## rhombohedral Sb₂Se₂S (R3̄m)
derived from HSE06, and from the study of doping limits (r2SCAN+rVV10, against HSE06's band edges) results
separation of the n-type and p-type Fermi-level pinning energies: 0.70 eV

## wurtzite-stannite Ag₂HgSnSe₄
derived from HSE06, and from the study of doping limits (r2SCAN+rVV10, against HSE06's band edges) results
separation of the n-type and p-type Fermi-level pinning energies: 0.49 eV

## hexagonal Sc₂O₂S (P6₃/mmc)
derived from HSE06, and from the study of doping limits (r2SCAN, against HSE06's band edges) results
separation of the n-type and p-type Fermi-level pinning energies: 3.66 eV

## triclinic SrSi₇P₁₀ (P1)
derived from HSE06, and from the study of doping limits (r2SCAN, against HSE06's band edges) results
separation of the n-type and p-type Fermi-level pinning energies: 1.51 eV